Calculated properties

B20 RuGe(001) [P2_13, cubic], d_slab = 4.8 Å by DFT (PBE) => workfunction 4.62 eV